| compound | method | remark | result |
|---|---|---|---|
| MoSi metallic glass (atomic ratio Mo:Si = 74:26) | DFT (r2SCAN) | a learned potential made the glass | harmonic heat capacity (100 K) 0.168 J/(g K); harmonic heat capacity (150 K) 0.226 J/(g K); harmonic heat capacity (200 K) 0.258 J/(g K); harmonic heat capacity (250 K) 0.277 J/(g K); harmonic heat capacity (300 K) 0.288 J/(g K); harmonic heat capacity (400 K) 0.301 J/(g K) |
| a-Si–Y–O–N (29.3 at.% Si, 9.8 at.% Y, 36.6 at.% O and 24.4 at.% N) | r²SCAN+rVV10 | a learned potential made the glass | harmonic heat capacity (500 K) 0.767 J/(g K); harmonic heat capacity (600 K) 0.814 J/(g K) |